| Formula | Symmetry | Case | Theory | Remark | Result |
|---|---|---|---|---|---|
| gaseous SiI(OMe)3 | - | name: iodotrimethoxysilane | G0W0@ωB97X-D3(BJ)//ωB97X-D3(BJ) | - | binding energy of occupied level 1 (counted from the highest, with levels of like energy grouped) 9.8 eV; binding energy of occupied level 2 (counted from the highest, with levels of like energy grouped) 10.8 eV; binding energy of occupied level 3 (counted from the highest, with levels of like energy grouped) 11.5 eV; binding energy of occupied level 4 (counted from the highest, with levels of like energy grouped) 11.9 eV; binding energy of occupied level 5 (counted from the highest, with levels of like energy grouped) 12.2 eV; binding energy of occupied level 6 (counted from the highest, with levels of like energy grouped) 13.4 eV |
| aqueous conversion of [MoO2(C7H4O3)(OH)(H2O)]⁻ (distorted octahedral, singlet, ligand bound by 1 carboxyl O and 1 phenolic O) to [MoO3(C7H5O3)]⁻ (tetrahedral, singlet, ligand bound by 1 carboxyl O, protonated at phenolic O) | - | balanced by liquid water; ligand, in any protonation state: salicylate | LC-ωPBE-D3(BJ)/SMD//B3LYP-D4 with no outer waters | not checked against measurements | standard Gibbs energy change at 25 °C -6.6 kJ/mol |
| Rh (metallic rhodium) | Fm-3m | cleavage through a sheet of Ir on Rh sites in the (111) plane, 4.0 Ir atoms/nm² (1 per 4 primitive surface cells), charge-neutral supercell, cleaved between atomic layers 2.19 Å apart | r2SCAN meta-GGA | - | traction (at a rigid opening of 0.25 Å) 31.0 GPa; traction (at a rigid opening of 0.45 Å) 35.9 GPa; traction (at a rigid opening of 0.65 Å) 33.6 GPa; traction (at a rigid opening of 0.9 Å) 27.3 GPa; traction (at a rigid opening of 1.4 Å) 15.1 GPa; traction (at a rigid opening of 2.2 Å) 4.71 GPa |
| freestanding HfO2 membrane with (211) faces and 5 cation layers, derived from the antipolar orthorhombic Pbca polymorph | - | planes indexed using lattice constants 10.0, 5.2, 5.0 Å, surface oxygen replaced by NH, 4 on each face of the 89 Å² cell | r²SCAN+rVV10 | not checked against measurements | mean bond length in cation layer 1 (counted from the surface, mean of both faces) 2.130 Å; mean bond length in cation layer 2 (counted from the surface, mean of both faces) 2.132 Å; mean bond length in cation layer 3 (counted from the surface, mean of both faces) 2.132 Å |